Calculated properties

Crystal	Case	Functional	Remark	Result
InGaZnO4 in a low-density amorphous state at 5.53 g/cm³	Zn atom (neighbours O at 1.87, 1.95 and 2.19 Å; H at 1.69 Å; nearest metal Ga at 2.91 Å; 1.69 Å from the defect) at an O vacancy holding one H (charge -1; as H on metal; the missing O was bonded to 1 Ga and 3 Zn; nearest metals Zn at 2.0 Å, Ga at 2.2 Å, Zn at 2.5 Å, Zn at 2.5 Å and Zn at 2.7 Å)	LAK on r2SCAN geometries	such values missed their lab check; a learned potential made the glass; it may ionize in a larger cell; metals trap two of the electrons, and in HSE06 such forms are almost never as stable as charge +1	nuclear quadrupole coupling constant C_Q of ⁶⁷Zn 23.5 MHz; electric field gradient asymmetry parameter 0.59
dried amorphous SiO2, with strained, exposed Si and 1.4 free OH per nm²	HfCl4 adsorbed on a full inhibitor layer of aniline (bound by aniline → C6H6N* + H*; 1.4 per nm²), 1.45 nm² cell	ωB97M-V//r2SCAN+rVV10	not checked against measurements; one patch of a glass that a learned potential made; the slab has a lower form	E_ads of the molecule (negative = bound) -1.36 eV
hydroxylated α-Al2O3(0001) (15.3 bridging OH/nm²)	band of the bend of OH bonded to two Al and Hf (the higher in wavenumber of 2 such; one mode per cell) at the reacting site after the step O-H* + HfI4 → O-HfI3* + HI, cell covering 1.4 square nanometres	rev-vdW-DF2	such values missed their lab check in r2SCAN+rVV10; the product may have lower forms	ω_harm 1104 1/cm
Si(111), with one H on each top Si atom	etch step (*Si)3SiH + CF2(g) → (*Si)2SiH-CF2-*Si (CF2 inserting into the Si-Si back bond), 1.15 nm² cell	RPBE//r2SCAN+rVV10	not checked against measurements	adsorption energy of the unreacted molecule (negative = exothermic) 0.11 eV; reaction energy with the separated reactants as the zero of energy -0.35 eV
monoclinic hafnium oxide	Ca_Hf, direction-averaged, defect charge -2, carrier-phonon scattering not included	PBEsol (partly with r2SCAN force constants) + T-matrix and Boltzmann transport	the same calculation in r2SCAN missed its lab check on dopants that give free carriers; the defect's scattering is probably a little low; the host's anharmonic force constants fit less well than usual	lattice thermal conductivity at 300 K for a defect concentration of 1 × 10¹⁷ cm⁻³ 13.1 W/(m K); phonon thermal conductivity at 300 K and a defect density of 1 × 10¹⁸ cm⁻³ 13.1 W/(m K); κph (T = 300 K, n_def = 1 × 10¹⁹ cm⁻³) 12.9 W/(m K); κ_latt(300 K) at a defect concentration of 1×10²⁰ cm⁻³ 11.6 W/(m K); κph (T = 300 K, n_def = 1 × 10²¹ cm⁻³) 7.07 W/(m K)
interstitial H in the HfO2/Si(001) interface region	0.6 Å into the Si from interface 1, the upper (001) face of Si against HfO2, bonded to 1 O at charge +1, bonded to 1 Hf + 1 Si at charge -1	HISS	one site in one model; a metastable level in HSE06; the same calculation in HSE06 missed its lab check	(0/-1) charge transition level above the Si VBM 0.76 eV
CHOH adsorbed on Mo(110) precovered with 5.3 Cl per nm²	1.12 nm² cell	rev-vdW-DF2	-	adsorbate net charge from Bader charge analysis -0.63 e; change in surface work function after adsorption 0.07 eV; highest harmonic wavenumber of the adsorbate 3602 1/cm
unsaturated Si bond with three Si back-bonds near the SiO2/Si0.75Ge0.25(001) interface, Si0.75Ge0.25 being strained to Si	0.8 Å into the Si0.75Ge0.25 from interface 2, total charge 0, reaction: Si• + HF → Si-F + H	HISS + transition-state theory with a kT/h prefactor	one path at one site in one model; the released atom ends up bonded, not free; the products have a lower arrangement; not checked against measurements	log10 kr (s⁻¹, ZPE-corrected, T = 125 °C) -6.1; log10 kr (s⁻¹, ZPE-corrected, T = 400 °C) 1.9
amorphous Si3N4 with 4.3 × 10¹⁴ F/cm² and 4.3 × 10¹⁴ NH/cm²	reaction Ru(tmm)(CO)3 → Ru(tmm)(CO)2* + CO (Ru(tmm)(CO)3 = tricarbonyl(trimethylenemethane)ruthenium), 1.16 nm² surface unit cell, gas-phase pressure of 10 Pa	transition-state theory on optB88-vdW//r2SCAN+rVV10	r2SCAN+rVV10 missed its lab check on sticking probabilities; its edge-sharing tetrahedra may be unusually reactive; one patch of a glass that a learned potential made; the slab has a lower form; with estimated vibrations	log10 of the net turnover frequency in s⁻¹ at 150 °C, neglecting competing reactions -12.7; log10 of the net turnover frequency in s⁻¹ at 250 °C, neglecting competing reactions -10.2; log10 of the net turnover frequency in s⁻¹ at 350 °C, neglecting competing reactions -8.5; log10 of the net turnover frequency in s⁻¹ at 450 °C, neglecting competing reactions -7.3
Ru Σ7 (0001) twist GB (hcp) with Mo	areal solute density 1/1.33 nm⁻²	PBEsol	the same calculation in r2SCAN missed its lab check	min E_seg vs. substitutional solute in bulk Ru (E_seg < 0: segregation favored) -0.14 eV
gas-phase protolysis Ni(CH2CHCH2)Cp + HCOOH → Ni(HCOO)Cp + CH3CHCH2	-	ωB97X-D3(BJ)	-	change in entropy from reactants to products at 298 K and 1 bar 42.2 J/(mol K); zero-point vibrational energy contribution to the heat of reaction -5.0 kJ mol⁻¹
bare Cu(100)	HfCl4 adsorbed on a full inhibitor layer of aniline (bound by aniline → C6H6N* + ½ H2; 3.9 per nm²), 1.01 nm² cell	transition-state theory on r2SCAN+rVV10	not checked against measurements; with estimated vibrations	activation energy for molecular desorption from the Arrhenius equation at 250 °C 0.52 eV; lg(A/s⁻¹) for desorption of the undissociated molecule, T = 250 °C 16.5; log10 of the rate constant for non-dissociative desorption in s⁻¹ at 150 °C 10.2; log10 of the rate constant for non-dissociative desorption in s⁻¹ at 250 °C 11.4; log10 of the rate constant for non-dissociative desorption in s⁻¹ at 350 °C 12.2
RP-type layered perovskite Sr4Zr3O10	fully relaxed, space group P21/c, axes of the ideal Ruddlesden-Popper cell with a ≤ b	LDA	the same calculation in PBEsol on the r2SCAN+rVV10 structure missed its lab check; the Ruddlesden-Popper cell can't hold tilts that may lower it	high-frequency dielectric constant along a 4.46; electronic dielectric constant ε∞ along b 4.46; high-frequency dielectric constant along c 4.41